First-principles data

Formula, System, Theory, Shortest Ag-Ag distance within the cluster [Å], Shortest distance to a surface N atom [Å], Net Bader charge on the cluster [e], Net Hirshfeld spin moment on the cluster [μB], Adhesion energy against the free cluster frozen in this shape (positive if bound) [eV]
a 3-atom Ag cluster on β-Si3N4(10-10) with 4.5 NH2 and 4.5 NH per nm², lowest flat-lying form, r²SCAN+rVV10, 2.65, 2.29, -0.10, 0.7, 2.55